Calculated properties

Calculations on the $\mathrm{Cl_{O}}$ defect (next to 2 Si) in hafnium silicate (HfSiO$_4$) [Cmmm] (6.25% Cl) with DFT-PBE (remark: doubtful) yield a mean dopant-site bond length (CN = 2) of 2.402 Å. Calculations on the $\mathrm{As_{O}}$ defect (site 3 of 6) in NbO$_{10}$Ta$_3$ [Amm2] (1 in 20) with DFT-PBEsol yield a mean dopant-site bond length (CN = 2) of 2.611 Å and a relative change in mean atomic volume of -0.582 %. Calculations on the $\mathrm{F_{O}}$ defect (next to 2 Si) in O$_6$Si$_2$Ti [C222] (4.17% F) with DFT (LDA) yield a mean dopant-site bond length (CN = 2) of 1.752 Å and a relative change in mean atomic volume of -10.36 %. Calculations on the $\mathrm{Cl_{O}}$ defect in double perovskite Ba$_2$NbO$_6$Sc (8.33% Cl) with DFT-PBEsol yield a mean dopant-site bond length (CN = 2) of 2.388 Å and a relative change in mean atomic volume of 5.668 %.